Simulation summary

formula & space group & method & ρ × λ (worst axis) [×10⁻¹⁶ Ω m²] \\
\hline
Zr$_6$MnSb$_2$ & P$\bar{6}$2m & r²SCAN & 92.5 \\